Simulation summary

Crystal; Symmetry; System; Functional; Remark; Result
YRh3B2; P6/mmm; r2SCAN structure; LAK + Boltzmann transport with a constant relaxation time; "the same calculation in r2SCAN missed its lab check on Hall coefficients for a constant mean free path; a component's sign depends on the scattering that is assumed; so anisotropic that a polycrystal's value can lie far from the mean"; "weak-field ordinary Hall coefficient at 295 K with the magnetic field along the a axis 1.68 ×10⁻¹⁰ m³/C; ordinary part of the weak-field Hall coefficient at 295 K for H//c (R_H < 0 if electron-like) -1.66 ×10⁻¹⁰ m³/C; low-field ordinary Hall constant at 295 K, averaged over field directions (positive if hole-like) 0.569 ×10⁻¹⁰ m³/C"
ZrCu2Cd; Fm-3m; r2SCAN-optimized geometry; LAK + Boltzmann transport with a constant relaxation time; the same calculation in r2SCAN missed its lab check on Hall coefficients for a constant mean free path; ordinary R_H (295 K, B → 0) 0.933 ×10⁻¹⁰ m³/C
Nb2OsB2; P4/mnc; r2SCAN-optimized geometry; r2SCAN + Boltzmann transport with a constant mean free path; "this method missed its lab check; the bands' parts of the mean Hall coefficient nearly cancel, so unequal scattering could change even its sign"; "weak-field ordinary Hall coefficient at 295 K with the magnetic field along the a axis 5.08 ×10⁻¹⁰ m³/C; ordinary part of the weak-field Hall coefficient at 295 K for H//c (R_H < 0 if electron-like) -5.32 ×10⁻¹⁰ m³/C; low-field ordinary Hall constant at 295 K, averaged over field directions (positive if hole-like) 1.61 ×10⁻¹⁰ m³/C"
L12 LaPd3; Pm-3m; -; r2SCAN + Boltzmann transport with electron-phonon scattering; this method missed its lab check on Hall coefficients for a constant mean free path; "ordinary R_H (295 K, B → 0) 1.69 ×10⁻¹⁰ m³/C; phonon-limited μ_H(295 K) 22 cm² V⁻¹ s⁻¹"
Hf3P2; Pnma; r²SCAN geometry, b < c < a setting; LAK + Boltzmann transport with a constant mean free path; the same calculation in r2SCAN missed its lab check; "weak-field ordinary Hall coefficient at 295 K with the magnetic field along the a axis -7.48 ×10⁻¹⁰ m³/C; normal Hall coefficient at 295 K (low field along b, negative for n-type conduction) -23.0 ×10⁻¹⁰ m³/C; ordinary part of the weak-field Hall coefficient at 295 K for H//c (R_H < 0 if electron-like) -5.95 ×10⁻¹⁰ m³/C; low-field ordinary Hall constant at 295 K, averaged over field directions (positive if hole-like) -12.2 ×10⁻¹⁰ m³/C"
B2 ZrOs; -; r2SCAN-optimized geometry; HSE06 + Boltzmann transport with a constant mean free path; the same calculation in r2SCAN missed its lab check; ordinary R_H (295 K, B → 0) 4.26 ×10⁻¹⁰ m³/C
SnNb3S6; P6_322; r2SCAN-optimized geometry; LAK + Boltzmann transport with a constant relaxation time; "the same calculation in r2SCAN missed its lab check on Hall coefficients for a constant mean free path; so anisotropic that a polycrystal's value can lie far from the mean"; "weak-field ordinary Hall coefficient at 295 K with the magnetic field along the a axis 4.65 ×10⁻¹⁰ m³/C; ordinary part of the weak-field Hall coefficient at 295 K for H//c (R_H < 0 if electron-like) 14.2 ×10⁻¹⁰ m³/C; low-field ordinary Hall constant at 295 K, averaged over field directions (positive if hole-like) 7.85 ×10⁻¹⁰ m³/C"
LuRu; Pm-3m; r2SCAN-optimized geometry; HSE06 + Boltzmann transport with a constant relaxation time; the same calculation in r2SCAN missed its lab check on Hall coefficients for a constant mean free path; ordinary R_H (295 K, B → 0) 0.592 ×10⁻¹⁰ m³/C